Calculated properties

The reaction AlCl3* → Al vacancy + AlCl3(g) at a top Al atom (originally bonded to 5 F) on amorphous AlF₃ (periodic surface cell, 1.39 nm² in area) was studied in ωB97M-V//r²SCAN+rVV10 (remark: not checked against measurements; a state may be metastable; one site of one small amorphous model), where its desorption energy of the etch product equals 3.26 eV.
Within r2SCAN, an O atom (neighbours Zn at 1.92 Å (which has 4 O), Zn at 2.01 Å (4 O), In at 2.18 Å (4 O), In at 2.21 Å (6 O); 3.31 Å from the defect) at an O vacancy (charge +1; the missing O was bonded to 2 In and 2 Zn; nearest metals In at 1.7 Å, Zn at 2.0 Å, Zn at 2.3 Å, Ga at 3.0 Å and In at 3.1 Å) in In-Ga-Zn oxide (amorphous, 1:1:4 metal atomic ratio) (remark: not checked against measurements; a learned potential made the glass; this form is never the stable one in HSE06) is found to have an isotropic ¹⁷O hyperfine coupling of -38.7 MHz, a principal ¹⁷O hyperfine value (smallest in size) of -29.5 MHz, a principal ¹⁷O hyperfine value (middle in size) of -29.6 MHz and a principal ¹⁷O hyperfine value (largest in size) of -57.1 MHz.
Within rev-vdW-DF2, the reaction SiFI(a) → SiI(a) + F(a) on RhSi(011) in the MnP structure with Si termination (axes b < a < c) is found to have a F-Si distance in the transition state (breaking bond) of 2.11 Å, a magnitude of the transition state's imaginary frequency (rigid slab) of 110 cm-1, a net Bader charge on the adsorbate in the transition state of -0.11 e and a zero-point correction to the forward barrier of -0.03 eV.
the gas-phase ion-pair formation e⁻ + Ir(EtCp)(C2H4) → Ir(C2H4)⁺ + EtCp⁻ + e⁻ was studied in r²SCAN-D4//ωB97X-D3(BJ) (remark: not checked against measurements), where its thermochemical threshold energy at 0 K equals 9.88 eV.
Within r²SCAN+rVV10, HF adsorbed on aminated monoclinic HfO2(001), with 3.8 bridging NH2 and 3.8 bridging OH per nm² (coverage 0.95 per nm², intact) (remark: the surface is metastable, as it has a lower form; at best metastable, as a reacted form is lower in r2SCAN+rVV10) is found to have a deformation energy of the surface of 0.09 eV, a deformation energy of the adsorbate of 0.06 eV, an interaction energy of the deformed adsorbate and surface of -0.64 eV, a nonlocal dispersion term of the adsorption energy of -0.09 eV, a zero-point energy change on adsorption of 0.08 eV and a highest harmonic wavenumber of the adsorbate of 3087 cm-1.
Randomly placed Zr atoms on Al sites in tetragonal zirconium trialuminide (Al₃Zr) (I4/mmm) (D0_23 structure, 2.9 defects per 100 lattice sites, i.e. 4% of the Al sublattice, static lattice, orientationally averaged) was studied in PBEsol + Kubo-Greenwood (remark: not checked against measurements), where its residual resistivity equals 98.2 μΩ cm and its residual resistivity per defect concentration equals 34 μΩ cm per % of sites.
An O atom (bonded to 2 In and 1 Zn at 1.90 to 2.05 Å) in In-Ga-Zn oxide (amorphous, 3:1:2 metal atomic ratio) (melt-quench model no. 5, without defects) was studied in LAK on r²SCAN geometries (remark: such values missed their lab check; a learned potential made the glass), where its quadrupole coupling C_Q of ¹⁷O equals 5.28 MHz.
gaseous InMe2(OtBu) (name: (tert-butoxo)dimethylindium) was studied in binary-encounter-Bethe (BEB) theory on Hartree-Fock orbitals with an ωB97M-V threshold (remark: not checked against measurements), where its electron-impact ionization rate coefficient (Maxwellian electrons, kT = 2 eV) equals 4.5e-16 m³/s, its electron-impact ionization rate coefficient (Maxwellian electrons, kT = 3 eV) equals 3.7e-15 m³/s, its electron-impact ionization rate coefficient (Maxwellian electrons, kT = 5 eV) equals 2.6e-14 m³/s and its electron-impact ionization rate coefficient (Maxwellian electrons, kT = 10 eV) equals 1.4e-13 m³/s.
rutile TiO2 with 1 Ba for Ti and 1 O vacancy in 8 formula units (lowest arrangement found, stress-free, space group Cm, the ideal rutile cell's axes a ≤ b, single domain at 0 K and fixed strain) was studied in PBEsol (remark: the same calculation in r2SCAN+rVV10 missed its lab check; the rutile cell is partly reconstructed; undoped rutile TiO2 comes out much too soft), where its mean static permittivity equals 26.5, its static permittivity along a equals 25.5, its static permittivity along b equals 25.5 and its static permittivity along c equals 28.5.
The etch step (*Si)GeF3 + H2O(g) → *SiH + GeF3(OH)(g) (H2O breaking the last Ge-Si back bond) on H-covered Si(111) with one adatom bound to each topmost Si (simulation box with 1.15 nm² in-plane area) was studied in RPBE//r²SCAN+rVV10 (remark: r2SCAN+rVV10 missed its lab check on barriers), where its activation barrier (from the adsorbed state) equals 2.25 eV, its transition-state energy (relative to the separated reactants) equals 2.36 eV, its reverse barrier (from the adsorbed products) equals 1.95 eV and its overall barrier (largest rise from any state to a later one, desorption included) equals 2.36 eV.
MoCl₅/α-cristobalite SiO₂(101), single-silanol density 4.9 nm⁻² (non-dissociative adsorption, θ = 0.61 nm⁻²) was studied in HSE06-D3//r²SCAN+rVV10 (remark: the same calculation in r2SCAN+rVV10 missed its lab check), where its adsorption energy (negative if bound) equals -1.04 eV.
TaH2Cp adsorbed on Si-terminated TaSi2(10-12) was studied in rev-vdW-DF2 (remark: the surface itself rearranges), where its net Bader charge on the adsorbate equals 0.08 e, its work function change on adsorption (one adsorbate per 1.53 nm²) equals -0.69 eV and its highest harmonic wavenumber of the adsorbate equals 3161 cm-1.